rev-vdW-DF2 predicts that neutral molybdenum on the tellurium site ($\mathrm{Mo_{Te}}$) (site 3 of 4) in orthorhombic ordered W$_{0.25}$Mo$_{0.75}$Te$_{2}$ [Pmm2] (relative to the pure elements, supercell of 24 atoms) has a formation energy of 4.1 eV.
r²SCAN gives a neutral iridium-site vacancy ($\mathrm{V_{Ir}}$) (site 4 of 6) in monoclinic Ir$_{6}$MoTi$_{5}$ [Pm] (relative to the pure elements, supercell of 24 atoms) a formation energy of 2.3 eV.
PBEsol gives a neutral germanium-site vacancy ($\mathrm{V_{Ge}}$) (site 1 of 2) in hexagonal ordered Si$_{0.5}$Ge$_{0.5}$ [P6$_{3}$mc] (Ge-rich limit, 32-atom supercell) (remark: doubtful) a formation energy of 2.3 eV.
PET-OMAD-S (machine-learned potential) gives a neutral Se-on-Mo antisite in NbMoS2Se2 [P-6m2] (24-atom cell, from the pure elements) (remark: doubtful: it includes the strain energy of another functional's geometry) a formation energy of 4.7 eV.
MACE-MPA-0 (machine-learned potential) gives neutral aluminum on the indium site ($\mathrm{Al_{In}}$) in orthorhombic ordered In$_{0.25}$Ga$_{0.5}$Al$_{0.25}$P [Amm2] (relative to the pure elements, supercell of 32 atoms) a formation energy of -1.0 eV.
LDA predicts that the neutral antimony self-interstitial ($\mathrm{Sb_{i}}$) in trigonal LiSbTe$_{2}$ [P-3m1] (relative to the pure elements, supercell of 36 atoms) (remark: doubtful: it includes the strain energy of another functional's geometry) has a formation energy of 1.9 eV.
PET-OMat-S+D3(BJ) (machine-learned potential) predicts that a neutral S-on-P antisite in NiPS3 [C2/m] (30-atom cell, from the pure elements) has a formation energy of 1.7 eV.
PET-OMat-S (machine-learned potential) predicts that a neutral Pt vacancy in RuPt2 [Immm] (27-atom cell, Pt-rich) has a formation energy of 1.5 eV.
PET-OMat-S (machine-learned potential) predicts that neutral indium on the aluminum site ($\mathrm{In_{Al}}$) in rhombohedral ordered In$_{1.5}$Al$_{0.5}$O$_{3}$ [R3] (relative to the pure elements, supercell of 40 atoms) has a formation energy of 3.7 eV.
SCAN gives a neutral Li interstitial in LaOI [P4/nmm] (24-atom cell, from the pure elements) (remark: doubtful: it includes the strain energy of another functional's geometry) a formation energy of 1.1 eV.
PET-OMat-S+D3(BJ) (machine-learned potential) gives neutral sulfur on the tin site ($\mathrm{S_{Sn}}$) in Janus SSeSn [P3m1] ((0001) biaxial strain ε = +0.8%, 27-atom cell, relative to the pure elements) a formation energy of 2.2 eV.
SCAN gives the neutral nitrogen self-interstitial ($\mathrm{N_{i}}$) in tetragonal ordered Hf$_{0.2}$Zr$_{0.8}$N [I4/m] (relative to the pure elements, supercell of 30 atoms) (remark: doubtful: it includes the strain energy of another functional's geometry) a formation energy of 2.2 eV.
PBE gives a neutral Ba vacancy in cubic perovskite BaNbO3 [Pm-3m] (40-atom cell, from the pure elements) (remark: doubtful: it includes the strain energy of another functional's geometry) a formation energy of 1.9 eV.
PBEsol gives a neutral antimony-site vacancy ($\mathrm{V_{Sb}}$) in rhombohedral ordered Li$_{3}$Sb$_{0.5}$As$_{0.5}$ [R-3m] (relative to the pure elements, supercell of 32 atoms) a formation energy of 3.5 eV.
PBEsol predicts that a neutral nickel-site vacancy ($\mathrm{V_{Ni}}$) in B20 NiSi (Ni-rich limit, 32-atom supercell) has a formation energy of 1.2 eV.
MACE-MPA-0 (machine-learned potential) predicts that neutral hydrogen in an interstitial position ($\mathrm{H_{i}}$) in 2H delafossite AlAuO$_{2}$ (relative to the pure elements, supercell of 32 atoms) has a formation energy of 0.7 eV.